Calculated properties

rhombohedral Zn<sub>2</sub>SSe (R3m) by PBEsol+D3(BJ) → ΔE<sub>f</sub> -0.7 eV atom⁻¹
trigonal V<sub>2</sub>W<sub>2</sub>Se<sub>3</sub>Te<sub>5</sub> (P3m1) by DFT (LDA) (remark: doubtful: it includes the strain energy of another functional's geometry) → ΔE<sub>f</sub> -0.3 eV atom⁻¹
monoclinic In<sub>2</sub>SiGeO<sub>7</sub> (Cm) by MACE-MPA-0+D3(BJ) (machine-learned potential) → ΔE<sub>f</sub> -2.2 eV atom⁻¹
orthorhombic W<sub>3</sub>ZrSi<sub>2</sub>Ge<sub>2</sub> (Pmm2) by PET-OMat-S (machine-learned potential) (remark: doubtful: it relaxed to a cell whose proportions differ from the given one's by over 8%) → ΔE<sub>f</sub> 0.0 eV atom⁻¹
CoPt2NiAl4 (Pm) by DFT-PBEsol → ΔE<sub>f</sub> -0.8 eV atom⁻¹
Sc5YN6 (P4/mmm) by PET-OMat-S+D3(BJ) (machine-learned potential) → ΔE<sub>f</sub> -2.1 eV atom⁻¹
orthorhombic Cu<sub>2</sub>Ag<sub>2</sub>Cl<sub>3</sub>Br (Pmm2) by MACE-MPA-0 (machine-learned potential) → ΔE<sub>f</sub> -0.4 eV atom⁻¹
tetragonal barium manganese tantalum oxide Ba<sub>2</sub>MnTaO<sub>6</sub> (P4/mmm) by DFT-PBE → ΔE<sub>f</sub> -2.7 eV atom⁻¹
Sn2Ge5Si5 (P3m1) by DFT-PBEsol → ΔE<sub>f</sub> 0.1 eV atom⁻¹
cubic MnPd<sub>2</sub>Li intermetallic (Fm-3m) by MS2 (remark: doubtful: it includes the strain energy of another functional's geometry) → ΔE<sub>f</sub> -0.4 eV atom⁻¹
PdNi3 (Cmmm) by PET-OMat-S (machine-learned potential) → ΔE<sub>f</sub> 0.0 eV atom⁻¹
AuCuSnBi (Pmm2) by DFT-PBE → ΔE<sub>f</sub> 0.0 eV atom⁻¹
MgVCrO4 (Imma) by DFT-PBEsol → ΔE<sub>f</sub> -2.4 eV atom⁻¹
alpha-quartz GeO2 (P3121) by DFT-PBEsol → ΔE<sub>f</sub> -1.7 eV atom⁻¹; vs measured: formation enthalpy -540.1 kJ/mol (quartz form, 298 K)
monoclinic Sb<sub>4</sub>OSe<sub>4</sub>Te (Cm) by MACE-MPA-0+D3(BJ) (machine-learned potential) → ΔE<sub>f</sub> -0.4 eV atom⁻¹
rhombohedral zinc scandium aluminum oxide Zn<sub>2</sub>ScAl<sub>3</sub>O<sub>8</sub> (R-3m) by DFT-PBE (remark: doubtful: it includes the strain energy of another functional's geometry) → ΔE<sub>f</sub> -2.6 eV atom⁻¹